1. Ba$_{4}$Ga$_{2}$O in P2$_{1}$/m: r2SCAN+rVV10 electric field gradient (EFG) V$_{zz}$ at oxygen nuclei -1.22 ×10²¹ V/m², quadrupole asymmetry parameter for oxygen 0.50, magnitude of the O quadrupole coupling constant 0.757 MHz, highest O NQR frequency 0.217 MHz
2. Tl2MgGeSe4 in I-42m: r2SCAN+rVV10 electric field gradient (EFG) V$_{zz}$ at thallium nuclei -5.90 ×10²¹ V/m², quadrupole asymmetry parameter for thallium 0.01, electric field gradient (EFG) V$_{zz}$ at magnesium nuclei -0.94 ×10²¹ V/m², quadrupole asymmetry parameter for magnesium 0.00, magnitude of the Mg quadrupole coupling constant 4.54 MHz, highest Mg NQR frequency 1.36 MHz
3. SrMgAl in C2/m: DFT (r2SCAN) electric field gradient (EFG) V$_{zz}$ at strontium nuclei 3.70 ×10²¹ V/m², quadrupole asymmetry parameter for strontium 0.43, magnitude of the Sr quadrupole coupling constant 27.3 MHz, highest Sr NQR frequency 4.48 MHz, electric field gradient (EFG) V$_{zz}$ at magnesium nuclei 0.39 ×10²¹ V/m², quadrupole asymmetry parameter for magnesium 0.44
4. LaSi$_{10}$ in P6$_{3}$/mmc: DFT (r2SCAN) electric field gradient (EFG) V$_{zz}$ at lanthanum nuclei 9.63 ×10²¹ V/m², quadrupole asymmetry parameter for lanthanum 0.00, magnitude of the La quadrupole coupling constant 48.0 MHz, highest La NQR frequency 10.3 MHz